r2SCAN+rVV10 run on InMe3 adsorbed on GaN(0001), with H on three in four of the top Ga atoms, coverage 0.95 per nm², reacted: split into InCH3 (on Ga), CH3 (on Ga) and CH4 (with H from the surface, unbound), 2 In-C bonds opened (remark: not checked against measurements; the slab has an unscreened polarization field; other products may be lower) finished: energy change on reactive adsorption of the gas-phase molecule (negative if exothermic) = -3.01 eV
rev-vdW-DF2//r2SCAN+rVV10 run on atomic N adsorbed on GaAs(100)-(2×2), ending in As dimers with one H each, coverage 0.78 per nm², reacted: NH (with H from the surface, on As and Ga) (remark: not checked against measurements; other products may be lower) finished: energy change on reactive adsorption of the gas-phase molecule (negative if exothermic) = -4.76 eV
rev-vdW-DF2//r2SCAN+rVV10 run on acetylacetone (enol) adsorbed on bare Si(111), with adatoms and rest atoms (2×2), coverage 0.65 per nm², reacted: split into C5H7O2 (on Si) and H (on Si), 1 O-H bond opened (remark: the same calculation in r2SCAN+rVV10 missed its lab check; other products may be lower) finished: energy change on reactive adsorption of the gas-phase molecule (negative if exothermic) = -2.33 eV
rev-vdW-DF2 run on adsorbed Cl2 on θ-phase TaN(0001) with every next-layer N site taken by NH, coverage 1.12 per nm², reacted: split into 2 × Cl (unbound), 1 Cl-Cl bond opened (remark: not checked against measurements; an idealized termination; other products may be lower) finished: energy change on reactive adsorption of the gas-phase molecule (negative if exothermic) = -1.44 eV
RPBE-D3//r2SCAN+rVV10 run on pyridine adsorbed on Ge(100)-(2×1), with one SH and one H on each dimer, and every SH on the same side of the row, coverage 0.78 per nm², reacted: C5H6N (with H from the surface, unbound) (remark: not checked against measurements; other products may be lower) finished: energy change on reactive adsorption of the gas-phase molecule (negative if exothermic) = -0.66 eV
HSE06-D3//r2SCAN+rVV10 run on GaMe3 adsorbed on α-cristobalite SiO2(101) with 4.9 Cl per nm², coverage 0.61 per nm², reacted: split into GaC2H6Cl (with Cl from the surface, unbound) and CH3 (on Si), 1 Ga-C bond opened (remark: not checked against measurements; other products may be lower) finished: energy change on reactive adsorption of the gas-phase molecule (negative if exothermic) = -1.25 eV
HSE06-D3//r2SCAN+rVV10 run on trisilylamine adsorbed on bare bixbyite Y2O3(111), coverage 0.52 per nm², reacted: split into Si2NH6 (on Y) and SiH3 (on O), 1 Si-N bond opened (remark: not checked against measurements; other products may be lower) finished: energy change on reactive adsorption of the gas-phase molecule (negative if exothermic) = -3.03 eV
RPBE-D3//r2SCAN+rVV10 run on SiH3(NMe2) adsorbed on bare monoclinic ZrO2(001), coverage 0.93 per nm², reacted: split into SiC2H8N (on O and Zr) and H (on Zr), 1 Si-H bond opened (remark: not checked against measurements; the surface is metastable, as it has a lower form; other products may be lower) finished: energy change on reactive adsorption of the gas-phase molecule (negative if exothermic) = -2.02 eV
RPBE-D3//r2SCAN+rVV10 run on InMe3 adsorbed on InP(100)-(2×2), ending in P dimers with one H each, coverage 0.72 per nm², reacted: split into InC2H6 (on P) and CH3 (on P), 1 In-C bond opened (remark: not checked against measurements; other products may be lower) finished: energy change on reactive adsorption of the gas-phase molecule (negative if exothermic) = -1.95 eV
r2SCAN+rVV10 run on aniline adsorbed on bare β-Si3N4(10-10), coverage 0.76 per nm², reacted: split into C6H6N (on Si) and H (on N), 1 N-H bond opened (remark: not checked against measurements; other products may be lower) finished: energy change on reactive adsorption of the gas-phase molecule (negative if exothermic) = -4.61 eV
rev-vdW-DF2//r2SCAN+rVV10 run on Si2Cl6 adsorbed on bare wurtzite-phase ZnO(10-10), coverage 0.75 per nm², reacted: split into Si2Cl5 (on O and Zn) and Cl (on Zn), 1 Si-Cl bond opened (remark: not checked against measurements; other products may be lower) finished: energy change on reactive adsorption of the gas-phase molecule (negative if exothermic) = -3.35 eV
r2SCAN+rVV10 run on F2 adsorbed on fluorinated bixbyite In2O3(111), with 3.4 bridging F per nm², coverage 0.56 per nm², reacted: split into 2 × F (on In), 1 F-F bond opened (remark: not checked against measurements; other products may be lower) finished: energy change on reactive adsorption of the gas-phase molecule (negative if exothermic) = -3.53 eV